Computed values

reaction Ru(MeCp)2(g) + 31 O3(g) → Ru(s) + 12 CO2(g) + 31 O2(g) + 7 H2O(g) by optB88-vdW//rev-vdW-DF2 (remark: this method missed its lab check, putting depositions too far uphill) → electronic reaction energy -106.63 eV, reaction free energy with each gas at 1 bar (200 °C) -118.53 eV, reaction free energy with each gas at 1 bar (300 °C) -121.14 eV, reaction free energy with each gas at 1 bar (400 °C) -123.67 eV
the reaction 3 MoO2F2(g) + 2 CH3CH2I(g) → Mo(s) + 2 MoOF3(g) + 4 CO(g) + 5 H2(g) + 2 I(g) by r2SCAN+rVV10//rev-vdW-DF2 (remark: this method missed its lab check, putting depositions too far uphill) → electronic reaction energy 12.45 eV, reaction free energy with each gas at 1 bar (200 °C) 6.22 eV, reaction free energy with each gas at 1 bar (300 °C) 5.14 eV, reaction free energy with each gas at 1 bar (400 °C) 4.07 eV